Simulation summary

* intermetallic NiBi4 (1 0 0) (P4/nbm), 9.7 Å thick film: LDA density of electronic states g(E) within roughly 0.2 eV on either side of the Fermi level 0.564 states/eV per atom
* intermetallic BaIrIn2 (11-20) (R3m), 9.3 Å thick film: r2SCAN+SOC (remark: doubtful: it includes the strain energy of another functional's geometry) γ_surf 0.75 J/m^2
* intermetallic Y2Pt (0 0 1) (Pnma), 8.7 Å thick film: r2SCAN average nearest-neighbour interatomic distance 2.756 Å, distance between the top and bottom atomic planes of the slab 7.320 Å, minimum interatomic distance 2.661 Å
* Ge6S3Se2Te (Cm), neutral Te-on-Se antisite (site 2 of 2), 36-atom cell: PBEsol calculated HOMO-LUMO energy gap ΔE_HL 0.175 eV
* intermetallic CrAl2, (001) thin film, approximately 12 Å thick, with In on the outermost Al sites: HSE06 (remark: doubtful) E_vac − E_F 4.38 eV
* D022 tantalum trialuminide, beryllium-for-aluminum substitution (site 1 of 2), x_Be = 16.7%: r2SCAN unit-cell edge length a 3.756 Å, lattice parameter c 8.524 Å, mean dopant–neighbour distance over the 12 closest atoms 2.774 Å, change in average atomic volume -3.900 %
* Zr2NiGe2 (C2/m): optPBE-vdW density of electronic states g(E) within roughly 0.4 eV on either side of the Fermi level 0.535 states/eV per atom
* Cs2NaTlF6 (Fm-3m), Si substituting for Tl, 1 in 4: r2SCAN substitutional energy -5.43 eV
* calcium magnesium cadmium telluride (CaMg2CdTe4) (I4/mmm): PBEsol cell volume per atom 27.7 Å3/atom
* intermetallic HfZr2 (10-10) (P6/mmm), 8.6 Å thick film: MGGAC density of electronic states g(E) within roughly 0.2 eV on either side of the Fermi level 1.116 states/eV per atom
* V3C2 (Cmcm): vdW-DF3-opt1 density of electronic states g(E) within roughly 0.2 eV on either side of the Fermi level 0.486 states/eV per atom
* Hf7ZrN6 (Pm): r2SCAN-L density of electronic states g(E) within roughly 0.4 eV on either side of the Fermi level 0.349 states/eV per atom
* barium nickel phosphide (Ba2NiP) (R3m), lanthanum-for-barium substitution (site 2 of 2), substituted fraction x = 1/14: PBEsol+DMFT largest screened d-shell local moment in the paramagnetic phase 0.070 μB, largest equal-time local magnetic moment of any d shell 0.931 μB
* intermetallic HfPd2Cu (I4/mmm): PBEsol Debye temperature (elastic) 325.4 K
* Hg3ZnSe2Te2 (R3m), (11-20) surface, 8.8 Å film: r2SCAN average nearest-neighbour interatomic distance 2.599 Å, distance between the top and bottom atomic planes of the slab 7.569 Å, minimum interatomic distance 2.427 Å
* lanthanum iridium oxide (LaIrO4) (P21/c), (0 0 1) surface, 7.4 Å thick film: PBEsol γ_surf 0.99 J/m^2
* AlGa5N5As (P3m1), neutral vacancy on the gallium sublattice (site 2 of 5), supercell size: 48 atoms: r2SCAN (remark: doubtful) total spin moment m_s of the cell 0.124 μB, largest local magnetic moment (spin contribution) 0.014 μB
* Cs2PaF7 (C2/c), neutral H interstitial, 40-atom cell, from the pure elements: vdW-DF2 (remark: doubtful: it includes the strain energy of another functional's geometry) formation energy E_f 2.82 eV
* hafnium molybdenum germanide (Hf4MoGe3) (C2/c), silicon-for-germanium substitution (next to 2 Ge and 8 Hf), substituted fraction x = 1/12: PBEsol density of electronic states g(E) within roughly 0.4 eV on either side of the Fermi level 0.548 states/eV per atom
* In2Ga4As5Sb (C2), P substituting for As (site 1 of 3), 1 in 10: PBEsol (remark: doubtful: it relaxed to a cell whose proportions differ from the given one's by over 8%) substitutional energy -0.03 eV
* CdI2-type nickel dioxide, cadmium-for-nickel substitution, x_Cd = 5.56%: r2SCAN+D3(BJ) unit-cell edge length a 2.802 Å, lattice parameter c 4.382 Å, mean dopant–neighbour distance over the 6 closest atoms 2.093 Å, change in average atomic volume 1.800 %
* Mg5Rh6Sn (Cmmm), (010) surface, 19.7 Å film: PBEsol γ_surf 1.78 J/m^2
* potassium gold phosphide (K2AuP) (Cmcm), lead-for-gold substitution, substituted fraction x = 1/8: MS1 (remark: doubtful: it includes the strain energy of another functional's geometry) substitutional energy 1.76 eV
* SnZrS2Se2 (C2/m), 2D sheet, 3-layer-thick film: LDA calculated band-gap energy 0.00 eV
* cadmium mercury oxide (Cd2HgO3) (Imm2), (0 1 0) surface, 10.8 Å thick film: LDA E_vac − E_VBM 5.96 eV
* Cd2MgSe2Te (11-20) (P3m1), 8.7 Å thick film: WC (remark: doubtful: it includes the strain energy of another functional's geometry) γ_surf 0.35 J/m^2
* tantalum niobium vanadium nitride (TaNb2VN4) (P3m1), (11-20) surface, 7.2 Å thick film: MACE-MPA-0 (machine-learned potential) γ_surf 2.18 J/m^2
* pentacopper silicide (P-62m): PBEsol bulk modulus B 170 GPa
* intermetallic Co2NiAl3 (P3m1), neutral cobalt on the nickel site, 54-site supercell, all Δμ = 0 relative to the elemental phases: PBEsol formation energy E_f 0.29 eV
* tin(II) sulfide (P21/m), phosphorus-for-sulfur substitution, substituted fraction x = 1/16: r2SCAN (remark: doubtful: it includes the strain energy of another functional's geometry) substitutional energy 1.62 eV
* intermetallic Pt4AuSn (0 0 1) (P21/m), 6.9 Å thick film: HSE06 calculated band-gap energy 0.00 eV
* intermetallic ScPd2Ni (P4/mmm): PBEsol enthalpy of formation -0.69 eV/atom